We ran LAK + Landauer transport on the Σ3 (110) twist grain boundary in rock-salt TaC (remark: the same calculation in r2SCAN missed its lab check on pure metals' clean boundaries) and found that its specific resistance is 1.49 fΩ m², its mean electron reflection probability is 61.7 % and its Landauer conductance per area is 0.4141 ×10¹⁵ S/m².
When the Σ49 (853)[-111] symmetric tilt grain boundary in fcc Ir is calculated with PBEsol + spin-orbit coupling + Landauer transport (remark: the same calculation in r2SCAN missed its lab check), the specific resistance is 0.691 fΩ m², the mean electron reflection probability is 56.9 % and the Landauer conductance per area is 0.8229 ×10¹⁵ S/m².
We ran PBEsol + Landauer transport on the Ir/TaN/Ir trilayer of fcc Ir(111) and N-terminated rock-salt TaN(111), 7 atomic planes thick (bottom/middle/top, surface cell ratio 4:3:4, ε$_{max}$ = 0.7%, in-plane rotation of close-packed rows between adjacent crystals 30° (lower interface), 30° (upper interface), twin-related leads) (remark: the same calculation in r2SCAN missed its lab check on sharp joins of pure metals; an idealized interface; a lower structure may exist) and found that its specific resistance is 2.68 fΩ m², its mean electron reflection probability is 83.6 % and its Landauer conductance per area is 0.3117 ×10¹⁵ S/m².
When the bcc W(110)/H/bcc W(110) junction with 12.3 H atoms per nm² (layers listed bottom to top, close-packed directions aligned) is calculated with PBEsol + spin-orbit coupling + Landauer transport (remark: the same calculation in r2SCAN missed its lab check on sharp joins of pure metals; an idealized interface; a lower structure may exist), the specific resistance is 0.534 fΩ m², the mean electron reflection probability is 28.6 % and the Landauer conductance per area is 0.5354 ×10¹⁵ S/m².
When the Σ13 [$\bar{1}$11](431) symmetrical tilt grain boundary in fcc silver is calculated with LAK + Landauer transport (remark: the same calculation in r2SCAN missed its lab check), the specific resistance is 0.130 fΩ m², the mean electron reflection probability is 10.4 % and the Landauer conductance per area is 0.8016 ×10¹⁵ S/m².
We ran PBEsol + Landauer transport on the C11b WSi2(110) / 7 atomic planes of N-terminated rock-salt TiN(111) / C11b WSi2(110) junction (listed from the bottom up, matched at 3:7:3 surface cells, strained by up to 1%, each crystal's close-packed rows turned from the last one's by 19° then 19°) (remark: the same calculation in r2SCAN missed its lab check on sharp joins of pure metals; an idealized interface; sensitive to the cell, as the crystal has few channels) and found that its specific resistance is 10.4 fΩ m², its mean electron reflection probability is 59.1 % and its Landauer conductance per area is 0.05677 ×10¹⁵ S/m².
We ran PBEsol + Landauer transport on the hcp Ru(0001) / Os2Al3-type Os2Al3(110) junction (listed from the bottom up, matched at 15:3 surface cells, strained by up to 1.3%, each crystal's close-packed rows turned from the last one's by 26°) (remark: the same calculation in r2SCAN missed its lab check on sharp joins of pure metals; an idealized interface) and found that its specific resistance is 1.83 fΩ m², its mean electron reflection probability (incident from the lower Ru) is 80.3 %, its mean electron reflection probability (incident from the upper Os2Al3) is 41.6 % and its Landauer conductance per area is 0.3336 ×10¹⁵ S/m².
We ran PBEsol + spin-orbit coupling + Landauer transport on the Σ9 (110) twist grain boundary in bcc Ta (remark: the same calculation in r2SCAN missed its lab check; may include another fault beside the boundary) and found that its specific resistance is 0.995 fΩ m², its mean electron reflection probability is 63.5 % and its Landauer conductance per area is 0.6382 ×10¹⁵ S/m².
We ran LAK + Landauer transport on the Σ43 (556)[1-10] symmetric tilt grain boundary in bcc Mo (remark: the same calculation in r2SCAN missed its lab check) and found that its specific resistance is 0.742 fΩ m², its mean electron reflection probability is 46.3 % and its Landauer conductance per area is 0.6240 ×10¹⁵ S/m².
When the Σ5 (001) twist grain boundary in fcc Al is calculated with r2SCAN + Landauer transport (remark: this method missed its lab check), the specific resistance is 0.282 fΩ m², the mean electron reflection probability is 29.3 % and the Landauer conductance per area is 1.037 ×10¹⁵ S/m².
We ran PBEsol + Landauer transport on the fcc Rh(111) / 6 atomic planes of Ta-terminated anti-CdI2-type Ta2N(0001) / fcc Rh(111) junction (bottom layer first, near-coincidence cell with 4, 3 and 4 surface unit cells, strain no more than 0.6%, twist angles between neighbouring crystals' close-packed directions θ$_{1}$ = 30°, θ$_{2}$ = 30°, parallel lead orientations (no twin)) (remark: the same calculation in r2SCAN missed its lab check on sharp joins of pure metals; an idealized interface) and found that its specific resistance is 1.23 fΩ m², its mean electron reflection probability is 73.2 % and its Landauer conductance per area is 0.5941 ×10¹⁵ S/m².
We ran LAK + Landauer transport on the bcc Mo(110) / Mo-terminated A15 Mo3Si(001) junction (bottom-to-top order, 20:6 surface-cell match, maximum strain 2%, 10° twist between close-packed rows of successive crystals) (remark: the same calculation in r2SCAN missed its lab check on sharp joins of pure metals; an idealized interface; may not be converged) and found that its specific resistance is 1.47 fΩ m², its mean electron reflection probability (incident from the lower Mo) is 64.2 %, its mean electron reflection probability (incident from the upper Mo3Si) is 51.5 % and its Landauer conductance per area is 0.3932 ×10¹⁵ S/m².
When the Σ83 (735)[11-2] symmetric tilt grain boundary in fluorite CoSi2 is calculated with r2SCAN + Landauer transport (remark: this method missed its lab check on pure metals' clean boundaries; may depend on the cell's size), the specific resistance is 1.62 fΩ m², the mean electron reflection probability is 56.8 % and the Landauer conductance per area is 0.3508 ×10¹⁵ S/m².
When the Σ27 (552)[1-10] symmetric tilt grain boundary in fcc Rh is calculated with PBEsol + Landauer transport (remark: the same calculation in r2SCAN missed its lab check), the specific resistance is 0.440 fΩ m², the mean electron reflection probability is 49.9 % and the Landauer conductance per area is 1.134 ×10¹⁵ S/m².
We ran r2SCAN + Landauer transport on 11 atomic layers of Ta-terminated rocksalt TaN(111) between CsCl-type NiAl(110) leads (bottom layer first, near-coincidence cell with 8, 11 and 8 surface unit cells, strain no more than 2.4%, twist angles between neighbouring crystals' close-packed directions θ$_{1}$ = 8°, θ$_{2}$ = 8°) (remark: this method missed its lab check on sharp joins of pure metals; an idealized interface; a layer is distorted or partly rebuilt; a lower structure may exist) and found that its specific resistance is 3.10 fΩ m², its mean electron reflection probability is 76.1 % and its Landauer conductance per area is 0.2453 ×10¹⁵ S/m².
We ran PBEsol + spin-orbit coupling + Landauer transport on the bcc Mo(110) / Ir2Si-terminated MnP-type IrSi(101) junction (listed bottom to top, 15:4 surface-cell match, strain ≤ 2.7%, close-packed rows parallel) (remark: the same calculation in r2SCAN missed its lab check on sharp joins of pure metals; an idealized interface; may not be converged; a lower structure may exist) and found that its specific resistance is 4.16 fΩ m², its mean electron reflection probability (incident from the lower Mo) is 87.4 %, its mean electron reflection probability (incident from the upper IrSi) is 37.0 % and its Landauer conductance per area is 0.1493 ×10¹⁵ S/m².